GeS, sheet | LDA | E_vac − E_CBM 4.70 eV
Mn2BaGe2O7 (space group No. 63) | PBE+U | magnetic moment per atom 0.00 μB/atom
trilithium niobate (Li3NbO4) (space group No. 62), lattice fixed to that of Li3VO4 | r2SCAN (remark: doubtful) | me* 5.65 mₑ
TiZrHfN3 (space group No. 156) | PBE | volume 11.3 Å3/atom
RuMn (space group No. 221) | PBEsol | crystallographic density Dx 10.05 g/cm^3 | mean distance to the closest neighbouring atom 2.558 Å | cell length a 2.954 Å | mean bond length between the Ru site and its 8 nearest neighbours 2.558 Å
Ti3HfN4 (space group No. 166), uniaxially strained by -1% along [0001] | SCAN | density of electronic states g(E) within roughly 0.2 eV on either side of the Fermi level 0.374 states/eV per atom
AlGaIn6N8 (space group No. 156) | MACE-MPA-0 (machine-learned potential) | bulk modulus 129 GPa
FeOs3La5O16 (space group No. 2) | PBE+U | highest spin moment of any atom 3.710 Bohr magnetons
carbon (C), atomically thin sheet, biaxial strain ε∥ = -1.5% | PET-OMat-S (machine-learned potential) | strain energy per atom 15.50 meV per atom | average in-plane stress σ2D (+ tensile, − compressive) -6.492 N/m
NiPdSi2 (space group No. 31) | PBE | density of electronic states g(E) within roughly 0.2 eV on either side of the Fermi level 0.250 states/eV per atom
Bi2Te2Se, sheet, -0.75% biaxial strain in its plane | LDA | hole effective mass (harmonic mean over directions) 0.287 mₑ | strain energy per atom 1.120 meV per atom | average in-plane stress σ2D (+ tensile, − compressive) -0.622 N/m
MnLi2F4 (space group No. 65), +2% (001) biaxial strain, out-of-plane dimension fixed | PBEsol | calculated band gap Eg 1.94 eV
ReSeTe, atomically thin sheet | PET-MAD-S 1.6 (machine-learned potential) | mean 2D Young's modulus 4.36 N/m
CdPbTe2 (space group No. 166), +1.5% (0001) biaxial strain, out-of-plane dimension fixed | PBEsol | mean distance to the closest neighbouring atom 3.099 Å | shortest Cd–neighbor distance in the first coordination shell 3.053 Å | largest Cd–ligand distance in the first coordination shell 3.053 Å
PdCoRuSi6 (space group No. 44) | PET-OMat-S (machine-learned potential) | enthalpy of formation -0.36 eV/atom
NbW3S8 (space group P-6m2) | LDA (remark: doubtful: it includes the strain energy of another functional's geometry) | enthalpy of formation -1.06 eV/atom